First-principles data

| Formula | Symmetry | Case | Theory | Remark | Result |
|---|---|---|---|---|---|
| Sc4SbTe2S2 | C2/m, monoclinic | - | GGA-PBEsol | - | DOS within ~0.4 eV of EF 0.335 states/eV per atom; energy of mixing ΔE_mix (reference states: Sc4SbTe4 and Sc4SbS4, both in space group C2/m) 1.476 meV atom⁻¹ |
| Ba2GaBi5 | I4mm, tetragonal | In-for-Ga substitution, 1/4 substitution | GGA-PBEsol | doubtful | DOS within ~0.4 eV of EF 0.491 states/eV per atom |
| Ta2CrSe4Te2 | P3m1, trigonal | Cl-for-Se substitution (site 4 of 4), dopant: Cl, 6.25% | GGA-PBEsol | - | DOS within ~0.4 eV of EF 0.560 states/eV per atom; largest local spin magnetic moment μ_spin 0.000 μB |
| Hf3Ta3Ir10 | P2/m, monoclinic | - | BEEF-vdW | - | DOS within ~0.4 eV of EF 0.504 states/eV per atom |
| Pd7Sn | Fm-3m, cubic | Pb-for-Sn substitution, 1/4 substitution | GGA-PBEsol | - | DOS within ~0.4 eV of EF 1.127 states/eV per atom |
| SrSnS2F | P4/nmm, tetragonal | neutral Sr-site vacancy, 40-atom simulation cell | HSE06 | doubtful | DOS within ~0.4 eV of EF 0.177 states/eV per atom |
| LiMgRh8Zn2Ga4 | I4/mmm, tetragonal | - | r²SCAN | - | DOS within ~0.4 eV of EF 0.363 states/eV per atom; energy of mixing ΔE_mix (reference states: MgRh4ZnGa2 and LiRh4ZnGa2, both in space group P4/mmm) -0.730 meV atom⁻¹ |
| Sc8Ge3BiTe4 | R-3m, rhombohedral | neutral Ge antisite on the Te site (site 2 of 2), 32-atom simulation cell | r²SCAN | - | DOS within ~0.4 eV of EF 0.203 states/eV per atom |
| Ba2TaNbO6 | Fm-3m | Fe substituting for Ta, 1 in 4 | SCAN+rVV10 | doubtful | DOS within ~0.4 eV of EF 0.254 states/eV per atom; net spin magnetic moment per cell 3.278 μB |
| L12 TaRh3 | - | W-for-Rh substitution, 1/24 substitution | LDA | - | DOS within ~0.4 eV of EF 0.633 states/eV per atom |
| Pd2AuZn | P4/mmm, tetragonal | Cu-for-Au substitution, 1/8 substitution | HSE06 | - | DOS within ~0.4 eV of EF 0.196 states/eV per atom |
| Sc6GeTe5 | C2/m | - | HSE06 | - | DOS within ~0.4 eV of EF 0.443 states/eV per atom |
| Zr3InN2 | P63/mmc | neutral N vacancy, 36-atom cell | HSE06 | - | DOS within ~0.4 eV of EF 0.389 states/eV per atom |
| WRh2Co | Amm2, orthorhombic | - | GGA-PBEsol | - | DOS within ~0.4 eV of EF 0.724 states/eV per atom; spin polarisation of the electronic states near the Fermi level -3.30 %; largest local spin magnetic moment μ_spin 0.659 μB |
| Ti2PdSi2 | C2/m | Sn substituting for Si (next to 3 Pd, 1 Si and 5 Ti), 1 in 12 | LDA | - | DOS within ~0.4 eV of EF 0.653 states/eV per atom |
| Mg5Sc4 | I4/mmm, tetragonal | neutral Mg-site vacancy (next to 6 Mg and 6 Sc), 27-atom simulation cell | GGA-PBEsol | doubtful: the average over energy may be far from the value at the Fermi level itself, and can even change the other way | DOS within ~0.4 eV of EF 1.073 states/eV per atom |